{"formula": "reaction [Co(H2O)6]²⁺ + H3SiO4⁻ ⇌ [Co(H3SiO4)(H2O)5]⁺ + H2O in aqueous solution", "case": "ligand, in any protonation state: silicate", "xc": "PBE0-D3(BJ)/SMD//B3LYP-D4 with no outer waters", "remark": "the same calculation in ωB97M-V/SMD missed its lab check; the method's mean absolute error on like measurements is 8.8 log units", "log K for binding at 25 °C": 9.9}
{"formula": "Si at the coincidence interface of Cu(111) with Ru(0001)", "case": "one solute atom per 0.72 nm², matched at 13:12 surface cells, rotated by 16.1°, Ru strained by -2.7% and -2.7%", "xc": "PBEsol", "remark": "the same calculation in r2SCAN missed its lab check; an idealized interface, with no sites tried inside the Ru; the conductor would break within itself first", "free-surface minus interface segregation energy per solute atom (Rice-Wang, negative = embrittling), with the solute on the Cu fracture surface [eV]": 0.12}
{"formula": "gas-phase dissociative electron attachment e⁻ + Ta(NtBu)(NMe2)2 → Ta(NtBu)(NMe2)⁻ + NMe2", "xc": "PBE0-D3(BJ)//ωB97X-D3(BJ)", "remark": "not checked against measurements", "thermochemical threshold Eth(0 K) [eV]": 3.36}
{"formula": "ZnO, layered hexagonal, buckling suppressed by constraint, Mg dopant on 8.33% of cation sites", "case": "cell and ions relaxed to zero stress, single Zn44Mg4O48 SQS cell", "xc": "r2SCAN+rVV10", "cell volume normalised by the number of cation sites [Å³]": 22.36, "axial ratio c/a": 1.293}